[HSE06+D3(BJ)] missing oxygen atom with 2 added hydrogen atoms near the monolayer-MoS2/amorphous-SiO2 interface, in the amorphous SiO2, 1.8 Å away from interface 1 (remark: one site in one model; includes a wider rearrangement of the stack; not checked against measurements): binding energy (positive if bound) relative to 2 separate atoms of interstitial H 5.1 Å into the amorphous SiO2 (Fermi level at the VBM of monolayer MoS2) = 0.32 eV